- B1 magnesia, B–Na defect pair (B(Mg)–Na(Mg)), in its lowest form at each charge: r2SCAN (remark: one charge would lose its carrier to a band; not checked against measurements) transition level above valence band (+1/0) -0.29 eV, pressure coefficient of the transition level's height above the valence band (+1/0) -12 meV/GPa, pressure coefficient of the transition level's depth below the conduction band (+1/0) 73 meV/GPa